Relaxed structures from a DFT study of the reaction NiCp(NO)* → Ni(NO)* + (Cp)* on Ni/Si-terminated NiSi(111) precovered with 4.3 I per nm²

They can include metastable forms and reference structures, such as a clean host or a free molecule. Learned potentials proposed many of the starting structures, and made any amorphous part.

A slab (I5Ni42Si48), relaxed in rev-vdW-DF2 with the first 51 atoms held:
95
Lattice="12.2077 0 0 -3.6401 9.4845 0 0 0 27.5" pbc="T T F"
Si 10.925 0.632 6
Si 5.643 3.794 6
Si 0.36 6.955 6
Ni 10.224 2.833 6.214
Ni 4.942 5.995 6.214
Ni -0.341 9.156 6.214
Si 5.426 0.475 6.349
Si 0.144 3.637 6.349
Si 7.069 6.798 6.349
Si 1.746 1.488 6.425
Si 8.671 4.65 6.425
Si 3.389 7.811 6.425
Ni 3.874 2.291 6.56
Ni -1.409 5.453 6.56
Ni 5.516 8.614 6.56
Si 8.455 1.331 6.774
Si 3.172 4.492 6.774
Si -2.11 7.654 6.774
Ni 6.365 2.25 7.511
Ni 1.083 5.412 7.511
Ni 8.008 8.573 7.511
Ni -0.119 1.743 7.78
Ni 6.806 4.905 7.78
Ni 1.523 8.066 7.78
Si 9.998 2.662 8.517
Si 4.716 5.824 8.517
Si -0.567 8.985 8.517
Ni 2.372 1.702 8.731
Ni 9.297 4.863 8.731
Ni 4.015 8.025 8.731
Si 6.102 0.357 8.942
Si 4.499 2.505 8.866
Si 0.82 3.518 8.942
Si -0.783 5.667 8.866
Si 7.745 6.68 8.942
Si 6.142 8.828 8.866
Ni 8.229 1.16 9.077
Ni 2.947 4.321 9.077
Ni -2.336 7.483 9.077
Si 0.603 0.2 9.291
Si 7.528 3.361 9.291
Si 2.246 6.522 9.291
Ni 10.721 1.119 10.028
Ni 5.438 4.28 10.028
Ni 0.156 7.441 10.028
Ni 4.236 0.612 10.296
Ni -1.046 3.773 10.296
Ni 5.879 6.934 10.296
Si 2.147 1.531 11.033
Si 9.072 4.692 11.033
Si 3.789 7.854 11.033
Ni 6.72 0.59 11.229
Ni 8.363 6.902 11.187
Ni 1.433 3.743 11.269
Si 8.86 1.356 11.409
Si 5.168 2.396 11.411
Si 3.582 4.555 11.421
Si -0.124 5.549 11.419
Si -1.711 7.699 11.412
Si 6.815 8.705 11.464
Ni 0.39 0.002 11.552
Ni 7.305 3.211 11.608
Ni 2.031 6.365 11.61
Si -0.34 2.222 11.807
Si 6.604 5.408 11.802
Si 1.326 8.559 11.792
Ni 9.747 3.148 12.556
Ni 4.475 6.329 12.677
Ni -0.86 9.426 12.743
Ni 3.291 2.608 12.789
Ni -2.007 5.798 12.814
Ni 4.925 8.934 12.826
Si 8.206 6.71 13.533
Si 6.539 0.298 13.586
Ni 5.711 2.493 13.62
Si 1.259 3.4 13.645
Ni 0.454 5.619 13.608
Ni 7.403 8.921 13.67
Si 0.892 0.366 13.883
Si 9.482 1.188 14.039
Ni -0.606 1.989 14.026
Si 7.851 2.962 13.986
Si 4.24 4.334 14.007
Ni 6.453 5.033 14.003
Si 2.573 6.164 14.043
Ni 1.158 8.178 13.985
Si -1.018 7.429 14.08
Si -1.175 4.169 14.243
Si 4.149 0.982 14.286
Si 5.855 7.334 14.29
I 7.795 4.354 16.199
I 2.07 7.452 16.316
I -1.962 7.603 16.453
I 3.733 1.593 16.683
I 5.85 7.816 16.762
